Simulation summary

Sn at the Σ5 (210)[001] symmetric tilt grain boundary in fcc Rh (substituting for Rh, 3.1 solute atoms per nm²) was studied in DFT-r2SCAN, where its minimum Sn-Rh internuclear distance equals 2.81 Å, its net Bader charge of the Sn solute atom equals 0.76 e and its grain boundary expansion relative to the clean boundary, measured along the boundary normal equals 0.14 Å.